Calculated properties

rhombohedral lanthanum aluminium oxide in R-3c, rhombohedral, Au at an interstitial site by r²SCAN with HSE06 band edges (remark: a further charge may be stable; a lower state may be missing; the guest may have taken a host atom's site) => minimum stable charge q$_{min}$ -1 e
ordered Ga$_{0.5}$Al$_{0.5}$Sb in P-4m2, tetragonal, W dopant on an Al site, chemically ordered alloy by HSE06 (remark: a charge may not be stable) => minimum stable charge q$_{min}$ -1 e